| compound | system | functional | Ge–C distance for the bond formed in the reaction, in the product [Å] |
|---|---|---|---|
| Ge(100)-(2×1), with one H on each dimer atom | reaction Ge-H* + ZnEt2 → Ge-Et* + ZnHEt (ligand's swap with surface hydrogen), 1.28 nm² cell | r2SCAN+rVV10 | 1.98 |